When AuHg$_{8}$As$_{15}$ in Cm is calculated with HSE, the theoretical E$_{g}$ is 0.00 eV.

We ran r²SCAN on MoGaGe in P3$_{2}$12 and found that its ρ is 8.77 g/cm3, its decomposition energy ΔE$_{d}$ (compound minus competing phases) is 20 meV atom⁻¹, its energy of cohesion is 4.25 eV atom⁻¹ and its D(E$_{F}$) is 0.62 per eV per atom.